First-principles data

Within Boltzmann equation in PET-MAD, on a structure that the potential relaxed and DFT didn't, Li2GeTeO6 in R3, #146 (temperature: 300, grain: 20) is found to have a mean phonon thermal conductivity κ_ph at room temperature and 20 nm grain size from the Boltzmann transport equation with a machine-learned interatomic potential of 5.33 W/(m K).